Task: estimate the r2SCAN result for Mn$_{6}$MoReN$_{8}$ (F$\bar{4}$3m, no. 216).
Answer: ρ 6.20 g/cm^3, formation energy with respect to competing phases 31 meV atom⁻¹, cohesive energy E$_{c}$ 4.94 eV/atom and electronic DOS g(E$_{F}$) 0.35 per eV per atom

Q: What does r2SCAN+rVV10 give for the (01-12) surface of α-Al2O3 (R-3c)?
A: The specific surface energy is 2.17 J/m².
Experiment gives Al2O3 (R-3c) a mean surface energy of 1 J/m² (from equilibrium with liquid nickel, sessile drop).

Task: estimate the vdW-DF-cx result for CdI2-type SiS$_{2}$ (P$\bar{3}$m1, no. 164).
Answer: exfoliation energy per unit area 20.0 meV/Å²

Task: estimate the r2SCAN result for Al$_{2}$RhO$_{5}$ (Cmcm, no. 63).
Answer: largest atomic magnetic moment 0.22 μB, magnetic polarization J 0.00 T and E(lowest non-FM order) − E(FM) -12 meV per magnetic atom